We ran r²SCAN molecular dynamics on one impact of a neutral 50 eV Ar atom on bare monoclinic HfO2(-111) (incident at 75° from the normal, on a line that passes 1.67 Å from Hf 0.9 Å below the top and 1.94 Å from O 0.4 Å below the top, slab at 0 K) (remark: the error in the total energy is over a tenth of the energy lost; one trajectory, not a mean) and found that its final kinetic energy Ek of the atoms left behind after a 197 fs simulation is 1.42 eV, its change in potential energy ΔU at the end of the trajectory, t = 197 fs is 1.37 eV and its final energy loss to the surrounding solid through damping after 197 fs is 0.32 eV.

When one impact of a neutral 50 eV Ar atom on bare MgO(100) (incident along the normal, aimed at a point 0.1 Å from the middle of the widest gap between the top atoms, on a line that passes 1.40 Å from O at the top and 1.45 Å from Mg at the top, slab at 0 K) is calculated with r²SCAN molecular dynamics (remark: the total energy wasn't well conserved; one trajectory, not a mean), the final kinetic energy Ek of the atoms left behind after a 525 fs simulation is 11.05 eV, the change in potential energy ΔU at the end of the trajectory, t = 525 fs is 17.83 eV and the final energy loss to the surrounding solid through damping after 525 fs is 22.68 eV.

We ran r²SCAN molecular dynamics on one impact of a neutral 35 eV Ar atom on a-SiO2 bearing 4.1 Si–CH3 groups per nm² (incident along the normal, on a line that passes 0.98 Å from H 1.2 Å above the top and 1.54 Å from H 1.4 Å above the top, slab at 0 K) (remark: the total energy wasn't well conserved; one trajectory, not a mean; a learned potential made the glass) and found that its final kinetic energy Ek of the atoms left behind after a 485 fs simulation is 8.79 eV, its change in potential energy ΔU at the end of the trajectory, t = 485 fs is 7.82 eV and its final energy loss to the surrounding solid through damping after 485 fs is 19.20 eV.

When one impact of a neutral 25 eV Br atom on Si(100)-(2×1), with one Br on each dimer atom (incident along the normal, on a line that passes 0.93 Å from Br 2.1 Å above the top and 0.70 Å from Si at the top, slab at 0 K) is calculated with r²SCAN molecular dynamics (remark: one trajectory, not a mean), the final kinetic energy Ek of the atoms left behind after a 674 fs simulation is 7.36 eV, the change in potential energy ΔU at the end of the trajectory, t = 674 fs is 7.43 eV and the final energy loss to the surrounding solid through damping after 674 fs is 9.97 eV.